First-principles data

## MgZnSn (space group P6₃/mmc), with the lattice vectors of MgZnGe
GGA-PBEsol results
calculated band gap: 0.00 eV

## HfTiNbSn (space group P4mm), -1.6% biaxial strain in the (001) plane
HISS results
calculated band gap: 0.00 eV